Crystal; Case; Functional; Remark; Result
OH⁻-mediated Ge–Si bond scission in the SiGe model cluster Ge(SiH3)(OH)2-SiH3 in water; no extra explicit H2O, [etchant] = 1 M, associative mechanism; ωB97M-V/SMD//B3LYP-D4; "this method missed its lab check; with so few waters the separated reactants lie too high, so the etchant seems too reactive"; "reactant complex (RC) electronic energy relative to infinitely separated reactants -57.7 kJ mol⁻¹; electronic energy of TS1 (Ge–O bond formation and H transfer) relative to the separated reactants -34.5 kJ mol⁻¹; relative electronic energy of the first intermediate (adduct, separated reactants = 0) -59.7 kJ mol⁻¹; electronic energy ΔE of the second TS (rupture of the Ge–Si bond) measured from the separated reactants -19.2 kJ mol⁻¹; electronic energy ΔE of intermediate 2 (after bond scission, with a new group bound to the centre) referenced to the free reactants -18.6 kJ mol⁻¹; electronic energy of the hydrogen-transfer transition state (TS3) referenced to the infinitely separated reactants 8.6 kJ mol⁻¹"
aqueous reaction Si(NH2)F2-N(SiH3)2 + H2PO4⁻ (Si–N scission, SiN_x cluster model); 3 added explicit waters, c(etchant) = 1 mol/L, along the associative path; ωB97M-V/SMD//B3LYP-D4; this method missed its lab check; "reactant complex (RC) electronic energy relative to infinitely separated reactants -31.5 kJ mol⁻¹; relative electronic energy of the first intermediate (adduct, separated reactants = 0) -73.6 kJ mol⁻¹; ΔE_elec of transition state TS2 (2-fold H transfer) vs. separated reactants -49.0 kJ mol⁻¹; E_el(INT2, adduct) − E_el(separated reactants) -98.2 kJ mol⁻¹; E_el(TS3, Si–O forming) − E_el(separated reactants) -81.9 kJ mol⁻¹; relative electronic energy of intermediate 3 (adduct, separated reactants as zero) -110.3 kJ mol⁻¹"
the aqueous cleavage of the Si-Si bond of SiH2(SiH3)-SiH3 (a cluster model of silicon) by water; no further explicit waters, etchant at 1 mol/L, direct path with no adduct; ωB97M-V/SMD//B3LYP-D4; this method missed its lab check; "reactant complex (RC) electronic energy relative to infinitely separated reactants -7.8 kJ mol⁻¹; electronic energy of the transition state relative to the separated reactants (Si-O forms, Si-Si breaks and H transfer) 147.5 kJ/mol; E_elec(PC) rel. to isolated reactants -68.3 kJ mol⁻¹"